Formula  Space group  System  Method  Ionization potential [eV]
orthorhombic thorium vanadium oxide (ThVO₄)  Cmc2₁, No. 36  (010)-oriented surface  DFT-r2SCAN  5.38